We ran DFT-LDA on the neutral Sb vacancy in TaLi2SbO6 in R3, no. 146 (calculated in a cell of 40 atoms) and found that its computed widest gap near the Fermi level is 1.883 eV and its computed gap between filled and empty levels is 0.000 eV.
We ran PET-OMAD-S (machine-learned potential) on VAlTi8C3N3 in P3m1, no. 156 and found that its bulk modulus is 183 GPa.
We ran r²SCAN on BiSbTe3 in C2/m, no. 12 and found that its volume is 35 Å³ per atom.
When PdK2Cl6(111) surface in Fm-3m, no. 225 (slab thickness = 11.5 Å) is calculated with HSE06@PBE, the computed smallest direct gap is 2.551 eV.
When a 2D sheet of MoNbS4 in C2/m, no. 12 (1 monolayer) is calculated with PBE+D3(BJ), the cleavage energy is 0.6 J/m².
When the neutral Mg vacancy in chalcopyrite MgSiN2 in I-42d, no. 122 (calculated in a cell of 32 atoms) is calculated with DFT-LDA, the net spin moment of the cell is 1.986 μB and the largest spin moment on one atom is 0.300 μB.
When the neutral Ag vacancy in β-MgAgSb in P4/nmm, no. 129 (calculated in a cell of 24 atoms) is calculated with GGA-PBE, the density of states within about 0.4 eV of the Fermi level is 0.308 states/eV per atom.
When Nb2TaC3(010) surface in Immm, no. 71 (slab thickness = 6.7 Å) is calculated with GGA-PBEsol, the mean distance to the nearest neighbour is 2.149 Å, the distance between the film's outermost nuclei is 4.595 Å and the shortest distance between two atoms is 2.072 Å.
We ran RPBE on Mo(001) surface in Im-3m, no. 229 (slab thickness = 9.4 Å) (remark: doubtful: it includes the strain energy of another functional's geometry) and found that its surface energy is 3.1 J/m². In experiments on Mo (Im-3m), the mean surface energy is 1.96 J/m² (solid-vapor, at the melting point).
When Ti2CN(11-20) surface in R-3m, no. 166 (slab thickness = 9.0 Å) is calculated with GGA-PBEsol, the surface energy is 3.5 J/m².
We ran PET-OMat-S (machine-learned potential) on NiCoGeSi(010) surface in Pmc2_1, no. 26 (slab thickness = 17.8 Å) and found that its surface energy is 1.9 J/m².
We ran optB88-vdW on NbTiO4 in Cmmm, no. 65 (remark: doubtful) and found that its density of states within about 0.4 eV of the Fermi level is 0.482 states/eV per atom.